DFT results

reaction cyclo[CH(Si)CHCHCHCH]* → (Cp)* + Si* on Si-terminated tetragonal MoSi2(112); harmonic transition-state theory on r²SCAN+rVV10//rev-vdW-DF2 (remark: the same calculation in rev-vdW-DF2 missed its lab check on barriers; the surface itself rearranges); log10 of the reverse rate constant in s⁻¹ at 300 °C, per site at unit coverages 9.4
Langmuir–Hinshelwood step HCOOH* + O* → HCOO* + OH* on the (110) surface of Mo precovered with 10.7 O per nm², cell cross-section 1.12 nm^2; harmonic transition-state theory on RPBE//rev-vdW-DF2 (remark: the layer has a lower arrangement that the search missed); log10 of the reverse rate constant in s⁻¹ at 300 °C, per site at unit coverages 8.0
TiF$_2$(ad) + H(ad) → TiF(ad) + HF(ad) on TiSi$_2$(021) (C49 phase, Si termination, a < c < b); harmonic transition-state theory on r²SCAN+rVV10//rev-vdW-DF2 (remark: the same calculation in rev-vdW-DF2 missed its lab check on barriers; the saddle is only one stage's, and another may be higher; DFT didn't follow the whole path); log10 of the reverse rate constant in s⁻¹ at 300 °C, per site at unit coverages 10.9
Langmuir–Hinshelwood reaction O* + H$_2$O* → 2 OH* on Rh(211); harmonic transition-state theory on optB88-vdW//rev-vdW-DF2 (remark: the same calculation in rev-vdW-DF2 missed its lab check on barriers; the barrier may be too low, as DFT didn't follow the whole path); log10 of the reverse rate constant in s⁻¹ at 300 °C, per site at unit coverages 7.3
the reaction CCN* → CN* + C* on Al/Sc-terminated Al3Sc(111); harmonic transition-state theory on r²SCAN+rVV10//rev-vdW-DF2 (remark: the same calculation in rev-vdW-DF2 missed its lab check on barriers; an adsorbed atom has sunk below the surface; the surface itself rearranges); log10 of the reverse rate constant in s⁻¹ at 300 °C, per site at unit coverages -1.2
reaction IrCp(CO)2* → Ir(CO)2* + (Cp)* on Ir(211); harmonic transition-state theory on rev-vdW-DF2 (remark: this method missed its lab check on barriers; the barrier may be too low, as DFT didn't follow the whole path; it probably has a faster way to split; an earlier saddle may be higher); log10 of the reverse rate constant in s⁻¹ at 300 °C, per site at unit coverages 5.7; common logarithm of the reaction probability per molecule striking the surface from the gas at 300 °C 0.0
the reaction Al(acac)(CH3)2* → Al(CH3)2* + acac* on Al/Ir-terminated IrAl(110), acac: acetylacetonate; harmonic transition-state theory on rev-vdW-DF2 (remark: this method missed its lab check on barriers; the saddle has no imaginary mode on a rigid slab; the barrier may be far too high, as the path may not begin at the reactant's lowest pose; DFT didn't follow the whole path); log10 of the reverse rate constant in s⁻¹ at 300 °C, per site at unit coverages 6.6; common logarithm of the reaction probability per molecule striking the surface from the gas at 300 °C -2.4
the reaction Al(CH3)3Cl* + RuCl(CO)3* → Ru(CH3)Cl(CO)3* + Al(CH3)2Cl* on Ru(0001); harmonic transition-state theory on r²SCAN+rVV10//rev-vdW-DF2 (remark: the same calculation in rev-vdW-DF2 missed its lab check on barriers; close to its periodic image, so may depend on the cell's size; the barrier may be far too high, as the path may not begin at the reactant's lowest pose; the path may not begin at the reactant's pose; only an estimate, as no saddle converged); log10 of the reverse rate constant in s⁻¹ at 300 °C, per site at unit coverages -0.5
CH$_3$CH(CH$_3$)CH$_3$* → CH$_3$CH(CH$_2$)CH$_3$* + H* on the Al-terminated θ-CuAl$_2$(001) surface; harmonic transition-state theory on RPBE//rev-vdW-DF2; log10 of the reverse rate constant in s⁻¹ at 300 °C, per site at unit coverages 2.6; common logarithm of the reaction probability per molecule striking the surface from the gas at 300 °C -17.7
process Mo(NH$_3$)I$_4$(a) → Mo(NH$_2$)(HI)I$_3$(a) on a β-Mo$_2$N(001) slab terminated by Mo/N; harmonic transition-state theory on rev-vdW-DF2 (remark: this method missed its lab check on barriers; the program warned about an electronic state; close to its periodic image, so may depend on the cell's size; only an estimate, as no saddle converged; a reactant or product has no intact minimum); log10 k$_r$ (s⁻¹) for the reverse reaction at 300 °C -2.7
splitting of surface-bound BC into surface-bound B and C atoms on (10$\bar{1}$2)-oriented, Si-terminated TaSi$_2$; harmonic transition-state theory on RPBE//rev-vdW-DF2 (remark: the surface itself rearranges); log10 of the reverse rate constant in s⁻¹ at 300 °C, per site at unit coverages 4.6
the reaction SiI3N(CH3)2* → SiI2N(CH3)2* + I* on Si-terminated Mo3Si(110); harmonic transition-state theory on optB88-vdW//rev-vdW-DF2 (remark: the same calculation in rev-vdW-DF2 missed its lab check on barriers; DFT didn't follow the whole path); log10 of the reverse rate constant in s⁻¹ at 300 °C, per site at unit coverages -4.2; common logarithm of the reaction probability per molecule striking the surface from the gas at 300 °C 0.0